Computed values

- Ir ad-cluster of 5 atoms on Co(0001), energetically best mounded or standing shape: RPBE minimum Ir–Ir distance within the cluster 2.50 Å, d_min to surface Co 2.45 Å, Q_Bader of the cluster -0.95 e, net Hirshfeld spin moment of the cluster 2.3 μ_B, cluster–support adhesion energy, E_adh (gas-phase cluster fixed in the adsorbed geometry as reference, positive for binding) 10.17 eV
- amorphous In-Ga-Zn oxide (In:Ga:Zn = 4:1:1), Zn atom (bonded to 4 O; 3.37 Å from the defect) at an O vacancy holding two H (charge +2; as one H on metal and a hydroxyl; the missing O was bonded to 2 In, 1 Ga and 1 Zn; nearest metals In at 1.6 Å, Ga at 2.4 Å, In at 2.5 Å, Zn at 2.8 Å and In at 3.7 Å): HSE06 on r2SCAN geometries (remark: such values missed their lab check; a learned potential made the glass; the sign means little, as η is near 1) nuclear quadrupole coupling constant C_Q of ⁶⁷Zn -25.2 MHz
- N₂H₄/Ru(0001) with 1.3 preadsorbed C6H5C2H5 per nm², 1.59 nm² cell, PhEt: ethylbenzene: r2SCAN+rVV10//rev-vdW-DF2 (remark: the same calculation in rev-vdW-DF2 missed its lab check on clean surfaces) binding energy to the surface (negative if bound) -1.48 eV
- gaseous Zn(NEtMe)⁺, triplet, cation of: (ethylmethylamido)zinc: ωB97X-D3(BJ) (remark: the ion is at best metastable) zero-point energy E_ZP 2.953 eV
- gas-phase dissociative electron attachment e⁻ + GaCl2(NMe2) → GaCl(NMe2) + Cl⁻: ωB97M-V//ωB97X-D3(BJ) (remark: not checked against measurements) thermochemical threshold at 0 K 0.78 eV
- gaseous Ru(PF3)4, name: tetrakis(trifluorophosphine)ruthenium: B2GP-PLYP-D3(BJ)//ωB97X-D3(BJ) electronic energy of the triplet state with respect to the singlet state 0.58 eV
- PH3 adsorbed on amorphous Si3N4 with 4.3 NH2 and 4.3 NH per nm², coverage 0.86 per nm², intact: r2SCAN+rVV10 (remark: one small patch, and a learned potential made the glass; the surface is metastable, as it has a lower form) Q_Bader(adsorbate), net -0.01 e, vacuum level shift upon adsorption 0.14 eV
- gas-phase dissociative electron attachment e⁻ + BMe2(NCO) → BMe2 + NCO⁻: PBE0-D3(BJ)//ωB97X-D3(BJ) (remark: not checked against measurements) thermochemical threshold at 0 K 2.38 eV
- Al(CH₃)₃Cl on Al-terminated θ-CuAl₂(001): optB88-vdW//rev-vdW-DF2 (remark: the same calculation in rev-vdW-DF2 missed its lab check; some starts fell apart, so it may be short-lived) E_form using solid Al and CH₄, HCl and H₂ gases as references -0.81 eV
- reaction MoH2(Cp)* → MoH2* + (Cp)* on Mo(110): RPBE//rev-vdW-DF2 (remark: this method puts whole depositions too far uphill) reaction energy with each species adsorbed separately 0.55 eV
- splitting of surface-bound TiCl₃ into adsorbed TiCl₂ and one chlorine adatom on the silicon-terminated (111) face of C54-structure TiSi₂ precovered with 13.2 extra silicon atoms per square nanometer, 1.36 nm² of surface per periodic cell: RPBE//rev-vdW-DF2 (remark: the search may have missed a lower arrangement of the layer) reaction barrier measured from the adsorbed reactant 1.19 eV
- O⁻ formation from gaseous BiOCl by electron-induced ion-pair dissociation, leaving BiCl⁺: CCSD(T)//ωB97X-D3(BJ) (remark: not checked against measurements) thermochemical threshold at 0 K 10.29 eV
- a-Al₂O₃ with an OH site density of 7.2 sites/nm², H2 adsorbed on a full inhibitor layer of acetic acid (bound by AcOH + OH* → C2H3O2* + H2O; 5.4 per nm²), cell footprint 1.11 nm²: ωB97M-V//r2SCAN+rVV10 (remark: r2SCAN+rVV10 missed its lab check on layers' densities and losses; one patch of a glass that a learned potential made; the reference surface relaxed to a lower form; the slab has a lower form) molecular E_ads, negative for exothermic adsorption -0.12 eV
- clean tungsten (110) surface, reaction Hf(NEtMe)4 → Hf(NEtMe)3* + NEtMe* (Hf(NEtMe)4 = tetrakis(ethylmethylamido)hafnium), cell footprint 1.13 nm²: optB88-vdW//r2SCAN+rVV10 (remark: not checked against measurements) energy change from isolated reactants to adsorbed products, surface annealed -3.33 eV
- H at an interstitial site in amorphous Ga-Zn oxide (Ga:Zn = 1:5 at. ratio), 150-atom cell, configuration 5: r2SCAN + transition-state theory (remark: a learned potential made the glass; not checked against measurements) proton-to-deuteron diffusion coefficient ratio at 100 °C 2.4, proton-to-deuteron diffusion coefficient ratio at 200 °C 1.8, proton-to-deuteron diffusion coefficient ratio at 300 °C 1.6, proton-to-deuteron diffusion coefficient ratio at 400 °C 1.5
- hydrogen interstitial (H_i) in low-density amorphous InGaZnO₄, density 5.24 g/cc, 168-atom cell, configuration 5, Fermi energy at the conduction band edge, ½H₂ reference: HISS (remark: a learned potential made the glass; the activation energy is too high, to judge by measurements) ΔE_f(min) + ΔE_m(long-range) for charge state +1 0.84 eV
- a-InGaZnO (In:Ga:Zn = 1:1:2), O atom (bonded to 1 In, 1 Ga and 1 Zn; 3.02 Å from the defect) at interstitial H (charge -1; as H on metal; nearest metals Zn at 1.7 Å, In at 1.9 Å, Ga at 2.9 Å, Zn at 3.4 Å and Zn at 3.5 Å): r2SCAN meta-GGA (remark: such values missed their lab check; a learned potential made the glass; usually not the lowest form at this charge; the sign means little, as η is near 1) C_Q(¹⁷O) 3.45 MHz, electric field gradient asymmetry parameter 0.91
- zincblende Si₀.₅Ge₀.₅ [#216], Si vacancy defect next to a substitutional P impurity at the Ge site, ordered alloy, lowest-energy configuration for each charge state: DD-r2SCAN (remark: not checked against measurements) algebraically smallest eigenvalue of P_ij, the elastic dipole tensor, in the +1 charge state with E_F at the valence-band edge (positive if the crystal expands) -13.6 eV, middle principal elastic dipole moment at charge +1, Fermi level at VBM (sign convention: positive expands the crystal) -13.6 eV, P_1 in the +1 charge state for E_F = E_v (elastic dipole principal values ordered P_1 ≥ P_2 ≥ P_3, positive for dilatation of the crystal) 5.6 eV
- gaseous SiCl3(StBu): PBE0-D3(BJ) μ 3.01 D, HOMO level -7.52 eV, calculated E_LUMO − E_HOMO 6.83 eV, zero-point energy (ZPE) 341.3 kJ/mol, standard entropy S° at 298 K 466 J/(mol K), harmonic wavenumber of the strongest infrared band 595 cm⁻¹
- Si₄₄N₆₂H₂₆ supercell representing amorphous SiN:H with 20 at% H, reaction Si-H + NH3 → Si-NH2 + H2 of one molecule with one Si-H bond, one typical 1.48 Å bond, first coordination shell of the target Si: 1 × H at 1.48 Å and 3 × N at 1.73, 1.74, 1.81 Å, leaving H 1-fold coordinated by Si: PBE0-D3(BJ) on r2SCAN+rVV10 geometries (remark: not checked against measurements; the glass is a bond-switching model; includes a lasting rearrangement of the glass) energy of the pre-reaction complex relative to the gas-phase molecule and the bare glass -0.28 eV
- trimethylsilylated α-cristobalite SiO₂(101) (2.4 OSiMe3/nm², 2.4 OH/nm²), band of the antisymmetric C-H stretch of CH3 bonded to Si (24 modes per cell), cell covering 1.6 square nanometres: rev-vdW-DF2 (remark: one of several forms of this termination) ⟨d⟩ of the stretching bonds 1.102 Å
- substitutional Cl on the O site in freestanding BiOCl monolayer: rev-vdW-DF2 (remark: the same atoms are lower as another defect; such values missed their lab check) (+1/0) thermodynamic transition level above the valence band edge 2.71 eV, (+1/0) thermodynamic transition level below the conduction band edge 0.04 eV, (+1/0) charge transition level relative to the vacuum level -4.95 eV, (0/−1) thermodynamic transition level above the valence band edge 2.88 eV, (0/−1) thermodynamic transition level below the conduction band edge -0.12 eV, (0/-1) charge transition level relative to the vacuum level -4.78 eV
- amorphous In-Zn oxide (In:Zn = 1:5), Zn atom (neighbours O at 1.89, 1.96 and 2.00 Å; H at 1.71 Å; nearest metal Zn at 2.77 Å; 1.71 Å from the defect) at an O vacancy holding one H (charge +1; as H on metal; the missing O was bonded to 1 In and 3 Zn; nearest metals Zn at 1.9 Å, Zn at 2.0 Å, In at 2.4 Å, Zn at 2.8 Å and Zn at 3.1 Å): r2SCAN meta-GGA (remark: not checked against measurements; a learned potential made the glass; without the cell's charged background, about 0.2 eV higher per unit of positive charge; with the core hole its sign may differ) Zn 1s binding energy shift in the initial-state approximation, relative to the Zn mean in the pristine film 0.73 eV, initial-state zinc 1s core-electron binding energy minus that of the same atom without the defect 0.69 eV
- 4H-SiC, Si vacancy defect next to a C antisite on the Si site, 4H polytype, charge -1, spin 3/2, on the hexagonal site of Si and the quasi-cubic site of Si, about Cs symmetry, nucleus: C with 3 Si at 1.83 Å, 3.63 Å from the atom with the most spin: HSE06 hybrid DFT principal ¹³C hyperfine coupling constant of smallest magnitude 31.0 MHz, ¹³C hyperfine tensor eigenvalue with the second-largest absolute value 31.1 MHz, A(¹³C) principal value (largest in magnitude) 77.9 MHz, core-polarization contribution to the ¹³C isotropic hyperfine coupling constant -17.6 MHz